Compound, Space group, Theory, Volume [Å³ per atom]
Cu2SiSTeSe, "P2_1, monoclinic", r2SCAN, 21